Q: What does r2SCAN give for the calcium rhodium antimonide CaRhSb2 in R3m?
A: The mean density of states in a window of roughly ±0.2 eV centred on E_F is 0.383 states/eV per atom and the average v_F is 5.249 10⁵ m/s.

Task: estimate the r2SCAN result for Ag7In6 intermetallic in R-3m.
Answer: average volume per atom 20.7 A^3/atom

Q: What does SevenNet-l3i5 (machine-learned potential) give for Cl incorporated on the F sublattice (site 2 of 2) in ZnSr2Te2F2 in P-4m2 (on 1 of 8 sublattice sites)?
A: The energy of substitution is 2.81 eV.

Q: What does HISS give for the (001) surface of FeCo5Ga6 intermetallic in Immm (6.0 Å thick film)?
A: The computed electronic band gap is 0.00 eV.

Q: What does r2SCAN0 give for the potassium yttrium indium iodide KYIn2I6 in R3?
A: The computed widest DOS gap near the Fermi level E_F is 4.277 eV and the computed HOMO-LUMO gap is 4.277 eV.

Task: estimate the PBEsol result for the (101) surface of Ti5Ga3 intermetallic in I4/mcm (4.4 Å thick film).
Answer: magnetic moment 0.00 μB/atom

Task: estimate the r2SCAN result for the (010) surface of Cs2HOCl in P21/m (9.3 Å thick film).
Answer: CBM depth below vacuum 0.85 eV

Task: estimate the HSE06+D3(BJ) result for a neutral Sb vacancy in Bi2Sb2SeTe5 in C2/m (40-site supercell, all Δμ = 0 relative to the elemental phases) (remark: doubtful: it includes the strain energy of another functional's geometry).
Answer: formation energy E_f 2.98 eV

Task: estimate the HSE06 result for Cl incorporated on the N sublattice (4-fold site) in strontium hafnium nitride SrHf2N3 in C2/m (on 1 of 15 sublattice sites) (remark: doubtful: it includes the strain energy of another functional's geometry).
Answer: energy of substitution 3.09 eV

Q: What does HSE06 give for the (100) surface of TiCsSeS2 in P-1 (16.1 Å thick film)?
A: The γ_surf is 0.24 J m-2.

Q: What does MACE-MPA-0 (machine-learned potential) give for GaAl2Co3Mn3Ta3 in Imm2?
A: The average volume per atom is 13.2 A^3/atom.

Task: estimate the r2SCAN+rVV10 result for In incorporated on the Hg sublattice in mercury zinc sulfide HgZnS2 in P-4m2 (on 1 of 8 sublattice sites) (remark: doubtful).
Answer: energy of substitution -0.25 eV

Task: estimate the HSE12s result for a (010) film of MoPt2Si2Ge (about 9 Å thick (on the ordered crystal's own axes), with Sn for the outermost Si).
Answer: mean density of states in a window of roughly ±0.2 eV centred on E_F 0.715 states/eV per atom

Task: estimate the HSE06 result for stannite-type GaCuZn2S4.
Answer: computed electronic band gap 2.61 eV

Q: What does PBEsol give for Cd substituting for Mn (site 2 of 2) in Mn3CuAl4 in P4/mmm (1 in 12)?
A: The mean density of states in a window of roughly ±0.4 eV centred on E_F is 0.518 states/eV per atom, the spin polarization around the Fermi energy is -32.28 %, the total magnetization of the cell is 23.87 Bohr magnetons and the largest on-site spin moment is 2.353 Bohr magnetons.

Task: estimate the PET-OMAD-S (machine-learned potential) result for a neutral Mo vacancy (site 1 of 2) in Mo2Ir5Pt intermetallic in Amm2 (32-site supercell, all Δμ = 0 relative to the elemental phases).
Answer: formation energy E_f 2.17 eV

Q: What does r2SCAN give for a neutral Pd-on-Fe antisite defect in a sheet of iron palladium oxide FePd2O6 (36-atom simulation cell)?
A: The total magnetization of the cell is 12 Bohr magnetons.

Q: What does HSE12s give for a neutral Ba interstitial in BaGaAl in P3m1 (54-atom cell)?
A: The mean density of states in a window of roughly ±0.4 eV centred on E_F is 0.537 states/eV per atom.

Q: What does HSE06 give for a neutral H interstitial in ruthenium copper oxide Ru2CuO6 in P42/mnm (36-site supercell, all Δμ = 0 relative to the elemental phases) (remark: doubtful: it includes the strain energy of another functional's geometry)?
A: The formation energy E_f is -1.36 eV.

Task: estimate the optB88-vdW result for the (100) surface of SrFeB in P4/nmm (3.7 Å film).
Answer: computed electronic band gap 0.00 eV

Task: estimate the r2SCAN+SOC result for a neutral Pt self-interstitial in Ca4Pt3 intermetallic in R-3m (28-atom host supercell, Pt-rich regime) (remark: doubtful: it includes the strain energy of another functional's geometry).
Answer: formation energy E_f -0.92 eV

Q: What does LDA give for Ce2Pd2In intermetallic in P4/mbm?
A: The mean density of states in a window of roughly ±0.2 eV centred on E_F is 2.399 states/eV per atom and the largest on-site spin moment is 0.036 Bohr magnetons.

Task: estimate the r2SCAN result for HfNi2Cu in I4/mmm.
Answer: computed electronic band gap 0.00 eV

Task: estimate the vdW-DF3-opt2 result for the (010) surface of titanium ruthenium phosphide TiRu3P2 in Pmc21 (13.6 Å thick film).
Answer: work function 4.27 eV

Task: estimate the EAM (force field) result for Ni3CuAl2 intermetallic in Cmmm (remark: doubtful: it relaxed to a cell whose proportions differ from the given one's by over 8%).
Answer: softest optical mode frequency at q = 0 (negative if unstable) 131.6 cm⁻¹

Task: estimate the PBEsol result for Na3CuHg2Ge2S8 in C2.
Answer: mixing enthalpy with respect to I-42m Na2HgGeS4 and I-42m Cu2HgGeS4 27.86 meV per atom and directionally averaged hole effective mass (harmonic mean) 0.596 mₑ

Q: What does HSE06 give for Sr incorporated on the Ba sublattice in BaPt2Zn2 intermetallic in I4/mmm (on 1 of 5 sublattice sites)?
A: The energy of substitution is -0.12 eV.

Task: estimate the SevenNet-0 (machine-learned potential) result for the (100) surface of AlIn2N2As in Imm2 (9.2 Å thick film).
Answer: γ_surf 0.56 J m-2

Task: estimate the r2SCAN result for the (100) surface of RhLaGeO in P4/nmm (4.1 Å thick film).
Answer: average nearest-neighbor distance ⟨d_NN⟩ 2.288 Å, slab thickness d between the centres of the outermost atoms 3.357 Å and separation of the closest pair of atoms 2.284 Å

Task: estimate the EV93 result for a neutral H interstitial in Cd6S5Se in P2/m (48-atom simulation cell).
Answer: computed widest DOS gap near the Fermi level E_F 0.439 eV and computed HOMO-LUMO gap 0.000 eV

Task: estimate the PBEsol result for BeSrSbH in P3m1.
Answer: Debye temperature from elastic constants 365.2 K

Q: What does PBEsol give for a neutral P-on-Cd antisite defect in lanthanum silver cadmium phosphide LaAgCdP2 in P3m1 (30-site supercell, all Δμ = 0 relative to the elemental phases)?
A: The formation energy E_f is 2.27 eV.